| compound | symmetry | case | method | result |
|---|---|---|---|---|
| ZrNiSi | Pnma | - | r2SCAN | density 6.64 g/cm³; energy above competing phases -36 meV/atom; cohesive energy 5.94 eV/atom; states at Fermi level 0.16 per eV per atom |
| cubic spinel Zn$_{2}$GeO$_{4}$ | Fd-3m, No. 227 | ion: Zn, by: vacancy, directions: 3 | r²SCAN (on a learned potential's structures, which DFT didn't relax again where its forces were small, with any size correction from that potential's own relaxations) | migration barrier for Zn by vacancies in all three directions 0.37 eV |
| lanthanum rhenium silicide LaReSi | P4/nmm, No. 129 | (001) slab | r2SCAN | surface energy 0.40 J/m² |
| Ga$_{3}$InSb$_{4}$ strained by −2% | - | - | golden rule with model ε(q) on k·p from HSE with spin-orbit coupling, exact exchange interpolated by composition | log10 of the direct electron Auger coefficient Cn -29.54 cm⁶/s; log10 of the direct hole Auger coefficient Cp -27.40 cm⁶/s |